Calculated properties

Na dissolved in HfN (Fm-3m, #225) (chemical potentials bounded by the elemental phases or spontaneous vacancy formation, competing compounds not considered) was studied in r2SCAN meta-GGA (remark: this method missed its lab check), where its Hf-rich equilibrium activation enthalpy of diffusion via V_Hf, with its most stable site as the zero of energy equals 5.07 eV and its Q (V_Hf mechanism, equilibrium, N-rich, from the most stable site) equals 4.19 eV.